DFT results

DFT-PBEsol run on lithium zinc gallium oxide LiZn2GaO4 (I-42m), neutral Li-on-Zn antisite defect (Li_Zn), 32-atom simulation cell (remark: doubtful: the moment doesn't fit the electron count, so bands are partly filled on this k-mesh) finished: total magnetization of the cell = 0.502 μB, largest atomic spin magnetic moment = 0.050 μB
DFT-PBEsol run on Cu2ZnSiS4 (Pmn21), Nb replacing Si (Nb_Si), on 1 of 4 sublattice sites finished: total magnetization of the cell = 1 μB, largest atomic spin magnetic moment = 0.555 μB
MACE-MPA-0 (machine-learned potential) run on Rh4Co4Hg4AlGa3 (P-43m) finished: shear modulus (VRH average) = 28.64 GPa, Young's modulus E in the Hill approximation = 81.18 GPa, ω_max(Γ) of the simulation cell = 232.2 cm⁻¹, ΔH_mix relative to RhCoHgAl (F-43m) and RhCoHgGa (F-43m) = 0.701 meV/atom, νH = 0.417, polycrystalline longitudinal sound velocity = 4.171 km s⁻¹
PBEsol+DMFT run on magnesium vanadium rhodium boride Mg2VRh5B2 (P4/mbm) finished: largest screened d-shell local moment in the paramagnetic phase = 0.510 μB, largest instantaneous d-shell moment m_inst = 1.868 μB
hybrid DFT (HSE06) run on Hf2Pt2InSb (I-42d), (110) surface, 4.5 Å film finished: theoretical direct gap Eg,dir = 0.322 eV
DFT-PBEsol run on strontium lanthanum gallium oxide SrLaGaO4 (I4mm), (100) surface, t_film = 3.8 Å finished: E_surf = 0.93 J/m^2
HISS run on YSc4 (I4/mmm) finished: DOS near EF (about ±0.2 eV) = 1.463 states/eV per atom
DFT (r2SCAN) run on SrPdF5 (C2/c), Ir substituting for Pd, 1 in 4 finished: total magnetization of the cell = 1 μB, largest atomic spin magnetic moment = 0.373 μB